Simulation summary

TaNb2P3 (I4/mmm) | PET-OMAD-S (machine-learned potential) | bulk modulus 173 GPa
TiGeSi2N4O2 (P1) | PBEsol | theoretical smallest direct gap 2.688 eV
beta-Mg3As2 (P-3m1) | PBEsol | formation energy -0.6 eV per atom; vs measured: Mg3As2 (phase not stated): formation enthalpy = -88.8 kcal/mol, or -0.77 eV/atom (298 K)
ordered InP0.5Sb0.5 (P-4m2), constrained to the In2PAs lattice | PBE | mean distance to the nearest neighbour 2.586 Å | mean distance from the Sb site to its 4 nearest neighbours 2.726 Å